Crystal & Space group & System & Method & ΔE$_{rxn}$ for hydrolytic decomposition yielding H$_{2}$Se [eV per H₂O] \\
\hline
KCuSe & P6$_{3}$/mmc & anion: Se & DFT-HSE06 & 0.84 \\